{"formula": "Mo-Al compound Mo₂Al", "sg": "P3̄m1", "case": "(101̄1) facet, 4.4 Å thick", "xc": "hybrid DFT (HSE06)", "DOS within ~0.2 eV of EF [states/eV per atom]": 0.671}
{"formula": "zirconium gold germanide Zr₂AuGe₂", "sg": "P4/mbm", "case": "(100) facet, 13.6 Å thick", "xc": "DFT-PBEsol", "DOS within ~0.2 eV of EF [states/eV per atom]": 0.586}
{"formula": "Pt-Cu compound Pt₅Cu", "sg": "P4/mmm", "case": "(110) facet, 3.9 Å thick", "xc": "vdW-DF3-opt2", "remark": "doubtful", "DOS within ~0.2 eV of EF [states/eV per atom]": 1.568}
{"formula": "PtAu8", "sg": "I4/mmm", "case": "(001) surface, 8.1 Å film", "xc": "DFT-PBEsol", "DOS within ~0.2 eV of EF [states/eV per atom]": 0.300}
{"formula": "Hf₂TaSSe₅", "sg": "Cm", "case": "2D form, 1L nanosheet", "xc": "r2SCAN+D3(BJ)", "DOS within ~0.2 eV of EF [states/eV per atom]": 0.315}
{"formula": "Sc4PdZnGa2", "sg": "R-3m", "xc": "DFT-PBEsol", "DOS within ~0.2 eV of EF [states/eV per atom]": 0.579, "G_VRH [GPa]": 45.24, "Hill Young's modulus EH [GPa]": 117.1, "elastic stiffness coefficient c11 [GPa]": 169.6, "elastic stiffness coefficient c12 [GPa]": 64.41, "elastic stiffness coefficient c13 [GPa]": 49.54}
{"formula": "iron aluminum silicide Fe₃Al₂Si", "sg": "P6₃/mmc", "case": "(101̄0) facet, 4.1 Å thick", "xc": "r2SCAN+rVV10", "DOS within ~0.2 eV of EF [states/eV per atom]": 0.575, "spin polarization near the Fermi level [%]": -56.24, "max. atomic spin moment ms [Bohr magnetons]": 2.668}
{"formula": "yttrium indium sulfide Y₃InS", "sg": "Cmcm", "xc": "DFT (r2SCAN)", "DOS within ~0.2 eV of EF [states/eV per atom]": 0.746}
{"formula": "Y-Ni-Sn compound Y₂Ni₂Sn", "case": "thin (010)-oriented layer, roughly 11 angstroms thick", "xc": "hybrid DFT (HSE06)", "DOS within ~0.2 eV of EF [states/eV per atom]": 0.476}
{"formula": "V-Co-Al compound VCo₄Al₅", "sg": "P4/mmm", "case": "(101) facet, 5.5 Å thick", "xc": "DFT-PBEsol", "DOS within ~0.2 eV of EF [states/eV per atom]": 0.835, "spin polarization near the Fermi level [%]": -35.46, "max. atomic spin moment ms [Bohr magnetons]": 1.349}
{"formula": "Y5RuCu4", "sg": "P4/mmm", "case": "(110) surface, 9.6 Å film", "xc": "DFT-PBEsol", "DOS within ~0.2 eV of EF [states/eV per atom]": 0.821}
{"formula": "Ta-Ru-Al compound Ta₃Ru₂Al", "sg": "P4/mmm", "case": "(110) facet, 6.3 Å thick", "xc": "vdW-DF-C09", "DOS within ~0.2 eV of EF [states/eV per atom]": 0.746}
{"formula": "V-Fe-Ga compound V₂FeGa", "sg": "Ama2", "xc": "BEEF-vdW", "DOS within ~0.2 eV of EF [states/eV per atom]": 0.645}
{"formula": "Ce2O2S", "sg": "P-3m1", "case": "(11-20) surface, 3.9 Å film", "xc": "DFT-PBEsol", "DOS within ~0.2 eV of EF [states/eV per atom]": 2.767, "spin polarization near the Fermi level [%]": 97.66, "max. atomic spin moment ms [Bohr magnetons]": 0.773}
{"formula": "Ti-Ni-Cu compound Ti₂Ni₃Cu", "sg": "P3̄m1", "xc": "DFT-PBEsol", "DOS within ~0.2 eV of EF [states/eV per atom]": 0.885, "G_VRH [GPa]": 44.24, "Hill Young's modulus EH [GPa]": 122.9, "elastic stiffness coefficient c11 [GPa]": 273.3, "elastic stiffness coefficient c12 [GPa]": 159.7, "elastic stiffness coefficient c13 [GPa]": 123.9}
{"formula": "La2Pd2Ge", "sg": "P4/mbm", "case": "(100) surface, 11.3 Å film", "xc": "DFT (r2SCAN)", "remark": "doubtful", "DOS within ~0.2 eV of EF [states/eV per atom]": 0.512}
{"formula": "Pt2AuAg8", "sg": "C2/m", "case": "(001) surface, 12.2 Å film", "xc": "optB88-vdW", "DOS within ~0.2 eV of EF [states/eV per atom]": 0.327}
{"formula": "strontium palladium zinc germanide SrPdZnGe₂", "sg": "I4̄m2", "case": "(100) facet, 4.3 Å thick", "xc": "DFT (r2SCAN)", "DOS within ~0.2 eV of EF [states/eV per atom]": 0.491}
{"formula": "Fe-Co compound FeCo₄", "sg": "R3̄m", "xc": "DFT-PBEsol", "DOS within ~0.2 eV of EF [states/eV per atom]": 1.136, "spin polarization near the Fermi level [%]": -73.33, "max. atomic spin moment ms [Bohr magnetons]": 2.644}
{"formula": "Hf-Zr-Mo-Zn compound HfZrMoZn", "sg": "P4mm", "case": "(110) facet, 7.1 Å thick", "xc": "hybrid DFT (HSE06)", "remark": "doubtful", "DOS within ~0.2 eV of EF [states/eV per atom]": 0.794}
{"formula": "Sc₅GeS₄", "case": "thin (110)-oriented layer, thickness ≈ 12 Å, indexed as {210} in the underlying cubic cell, In substituted for the outermost Sc", "xc": "hybrid DFT (HSE06)", "DOS within ~0.2 eV of EF [states/eV per atom]": 0.169}
{"formula": "Ta2VFe", "sg": "P4/mmm", "case": "(110) surface, 6.5 Å film", "xc": "DFT (r2SCAN)", "DOS within ~0.2 eV of EF [states/eV per atom]": 0.881, "spin polarization near the Fermi level [%]": -22.31, "max. atomic spin moment ms [Bohr magnetons]": 1.756}
{"formula": "HfNi2Si2", "sg": "P4/nmm", "xc": "vdW-DF2", "DOS within ~0.2 eV of EF [states/eV per atom]": 0.428}
{"formula": "iridium tin sulfide IrSnS₄", "sg": "C2/m", "case": "2D form, 4-layer stack", "xc": "rVV10", "DOS within ~0.2 eV of EF [states/eV per atom]": 0.703}
{"formula": "Sc-Co-Ga compound Sc₅Co₄Ga", "sg": "P4/mmm", "case": "(110) facet, 8.8 Å thick", "xc": "DFT (r2SCAN)", "DOS within ~0.2 eV of EF [states/eV per atom]": 0.613, "max. atomic spin moment ms [Bohr magnetons]": 1.238}
{"formula": "calcium cobalt antimonide CaCoSb₂", "sg": "P4/nmm", "xc": "r2SCAN+rVV10", "DOS within ~0.2 eV of EF [states/eV per atom]": 0.475, "spin polarization near the Fermi level [%]": 1.31, "max. atomic spin moment ms [Bohr magnetons]": 1.035}
{"formula": "Mn-Hg compound Mn₂Hg₅", "sg": "P4/mbm", "case": "(100) facet, 9.7 Å thick", "xc": "r2SCAN+rVV10", "DOS within ~0.2 eV of EF [states/eV per atom]": 0.412, "spin polarization near the Fermi level [%]": -18.86, "max. atomic spin moment ms [Bohr magnetons]": 4.299}
{"formula": "Mg-Ga compound Mg₂Ga", "sg": "P6₃/mmc", "case": "(0001) facet, 21.6 Å thick", "xc": "vdW-DF2", "DOS within ~0.2 eV of EF [states/eV per atom]": 0.406}
{"formula": "Mg-Ru-Ni-Ga compound MgRuNiGa", "sg": "F4̄3m", "case": "(110) facet, 6.3 Å thick", "xc": "hybrid DFT (HSE06)", "DOS within ~0.2 eV of EF [states/eV per atom]": 0.514}
{"formula": "rock salt neptunium monosulfide", "case": "(001) facet, 8.1 Å thick", "xc": "PBEsol+SOC", "DOS within ~0.2 eV of EF [states/eV per atom]": 2.682, "max. atomic spin moment ms [Bohr magnetons]": 3.385, "maximum magnitude of the site-projected orbital moment [Bohr magnetons]": 3.329}
{"formula": "Zr-In-Al compound Zr₂InAl", "sg": "I4/mmm", "case": "(100) facet, 8.6 Å thick", "xc": "hybrid DFT (HSE06)", "DOS within ~0.2 eV of EF [states/eV per atom]": 0.725}
{"formula": "Mg2Y3In", "sg": "P-3m1", "case": "(11-20) surface, 10.6 Å film", "xc": "DFT-PBEsol", "DOS within ~0.2 eV of EF [states/eV per atom]": 1.146}